compound	symmetry	system	functional	remark	result
wurtzite aluminum nitride	P6$_3$mc	B incorporated on the Al sublattice paired with S incorporated on the N sublattice, charge 0, spin 1/2, about Cs symmetry, nucleus: Al with 4 N at 1.88 to 1.92 Å, 2.49 Å from the atom with the most spin, mean of 2 alike	PBEsol on HSE06 geometries	this charge is never the stable one	e²qQ/h of ²⁷Al -1.77 MHz; atomic spin population (Voronoi partitioning) 0.060 electrons
alpha-Al2O3	R-3c	Ca on Al's site next to F on O's site, charge +2, spin 1, about C1 symmetry, nucleus: Al with 6 O at 1.80 to 2.15 Å, 2.15 Å from the atom with the most spin	HSE06	-	e²qQ/h of ²⁷Al -7.01 MHz; η 0.77; atomic spin population (Voronoi partitioning) -0.006 electrons; local s-channel spin population (PAW-sphere projection) -0.003 electrons; local p-channel spin population (PAW-sphere projection) -0.004 electrons; integrated d spin density inside the atomic PAW sphere -0.001 electrons